Calculations on the elementary step CH<sub>3</sub>CH(CH<sub>3</sub>)OH* ⟶ CH<sub>3</sub>C(CH<sub>3</sub>)OH* + H* on a Ru(0001) surface precovered with 2,3-dimethylbutadiene at 1.3 nm⁻² (1.59 nm² cell, dmbd: 2,3-dimethylbutadiene) with harmonic transition-state theory on rev-vdW-DF2 (remark: this method missed its lab check on clean surfaces' barriers; may be too fast, as any rise to the separated fragments isn't counted) yield a log10 of the forward rate constant in s⁻¹ (200 °C) of 5.0, a log10 of the forward rate constant in s⁻¹ (300 °C) of 6.3 and a log10 of the forward rate constant in s⁻¹ (400 °C) of 7.2. Calculations on the reaction Hf(N(CH3)2)4(NH)* → Hf(N(CH3)2)3(NH)* + N(CH3)2* on Hf/N-terminated HfN(100) with harmonic transition-state theory on optB88-vdW//rev-vdW-DF2 (remark: the same calculation in rev-vdW-DF2 missed its lab check on barriers) yield a log10 of the forward rate constant in s⁻¹ (200 °C) of 7.0, a log10 of the forward rate constant in s⁻¹ (300 °C) of 8.1, a log10 of the forward rate constant in s⁻¹ (400 °C) of 8.9 and a log10 of the backward rate constant in s⁻¹ (300 °C, per site at unit coverages) of 2.5. Calculations on the reaction Co(iPr-dad)2* → Co(iPr-dad)* + iPr-dad* on Si-terminated CoSi2(111) precovered with 6.1 H per nm² (1.49 nm² cell, iPr-dad: 1,4-diisopropyl-1,4-diazabutadiene) with harmonic transition-state theory on optB88-vdW//rev-vdW-DF2 (remark: the same calculation in rev-vdW-DF2 missed its lab check on clean surfaces' barriers; a structure isn't fully relaxed; may be too fast, as any rise to the separated fragments isn't counted) yield a log10 of the forward rate constant in s⁻¹ (200 °C) of 0.5, a log10 of the forward rate constant in s⁻¹ (300 °C) of 2.5 and a log10 of the forward rate constant in s⁻¹ (400 °C) of 4.0. Calculations on the decomposition of Al(CH<sub>3</sub>)<sub>2</sub>Cl* to Al(CH<sub>3</sub>)Cl* + CH<sub>3</sub>* on CH<sub>3</sub>-covered Al/Sc-terminated Al<sub>3</sub>Sc(111) at 8.6 CH<sub>3</sub>/nm² (1.16 nm² surface supercell) with harmonic transition-state theory on rev-vdW-DF2 (remark: this method missed its lab check on clean surfaces' barriers; may be too fast, as any rise to the separated fragments isn't counted) yield a log10 of the forward rate constant in s⁻¹ (200 °C) of -12.1, a log10 of the forward rate constant in s⁻¹ (300 °C) of -8.1, a log10 of the forward rate constant in s⁻¹ (400 °C) of -5.2 and a log10 of the reaction probability per collision from the gas (300 °C, if the layer doesn't block it) of -20.1.